The (100) face of Mn-Fe-Co compound MnFeCo<sub>2</sub> [Fm-3m] was studied in r²SCAN, where its surface energy equals 2.60 J/m2.

The (001) face of rubidium barium antimonide RbBaSb [Pnma] was studied in r²SCAN, where its surface energy equals 0.34 J/m2.

The (120) surface of K3CuSn4 [Pmmn] was studied in r²SCAN (remark: perhaps lowered by a distortion), where its surface energy equals 0.26 J/m2.

The (130) face of V-W compound VW [Cmmm] was studied in GGA-PBEsol, where its surface energy equals 3.54 J/m2.

The (011) face of Ba-Ag compound BaAg<sub>8</sub> [Cmcm] was studied in r²SCAN, where its surface energy equals 0.71 J/m2.

The (001) face of niobium iodide NbI<sub>3</sub> [Pmmn] was studied in r2SCAN+rVV10, where its surface energy equals 0.16 J/m2.

Within r²SCAN, the (31-1) face of scandium selenide Sc<sub>3</sub>Se<sub>4</sub> [C2/m] is found to have a surface energy of 0.47 J/m2.

Within r2SCAN+U, the (011) face of calcium manganese aluminum fluoride CaMnAlF<sub>7</sub> [P2/m] (remark: may be polar) is found to have a surface energy of 0.71 J/m2.

Within r²SCAN, the (0001) face of Co-Zn compound CoZn<sub>3</sub> [R3] is found to have a surface energy of 1.37 J/m2.

The (331) face of lithium palladium arsenide LiPd<sub>2</sub>As [Fm-3m] was studied in GGA-PBEsol, where its surface energy equals 0.86 J/m2.

The (100) face of lead zinc oxide PbZnO<sub>2</sub> [Pbca] was studied in r²SCAN, where its surface energy equals 0.52 J/m2.

The (111) face of Mg-Au-Ga compound MgAuGa [P4/nmm] was studied in r²SCAN, where its surface energy equals 0.59 J/m2.

Within r2SCAN+rVV10, InSbS<sub>3</sub>(100) [Pnma] is found to have a surface energy of 0.11 J/m2.

The (11-20) surface of Mg2In [P-62m] was studied in r²SCAN, where its surface energy equals 0.73 J/m2.

The (110) face of ruthenium osmium silicide RuOsSi<sub>4</sub> [Cmce] was studied in r²SCAN, where its surface energy equals 1.63 J/m2.

ThGeO<sub>4</sub>(310) [I4<sub>1</sub>/amd] was studied in r²SCAN, where its surface energy equals 1.07 J/m2.

The (20-25) face of Cr-Ga compound Cr<sub>4</sub>Ga [R-3m] was studied in r²SCAN, where its surface energy equals 2.09 J/m2.

Within r²SCAN, the (10-14) surface of GeSiTe2 [R3m] is found to have a surface energy of 0.22 J/m2.

The (211) face of magnesium tin phosphide MgSnP<sub>2</sub> [P-4m2] was studied in r²SCAN (remark: may be polar), where its surface energy equals 0.85 J/m2.

The (111) face of zirconium osmium antimonide ZrOsSb [F-43m] was studied in r²SCAN, where its surface energy equals 1.39 J/m2.

Within r²SCAN, Cs<sub>7</sub>Li<sub>4</sub>TlTa<sub>4</sub>O<sub>16</sub>(100) [Pm] is found to have a surface energy of 0.17 J/m2.

Within r2SCAN+U, the (311) surface of MoReO6 [Fm-3m] is found to have a surface energy of 0.69 J/m2.

Within r²SCAN, the (0001) surface of GeSiB38As38 [P3] (remark: may be polar) is found to have a surface energy of 2.12 J/m2.

Within r²SCAN, ordered In<sub>1.5</sub>Ga<sub>0.5</sub>O<sub>3</sub>(111) [Ia-3] is found to have a surface energy of 0.96 J/m2.